Q: What does r2SCAN meta-GGA give for PtLaGe (space group I4$_1$md)?
A: The line resistivity at 8 nm linewidth and 300 K (square cross-section, r2SCAN) is 133.9 μΩ cm.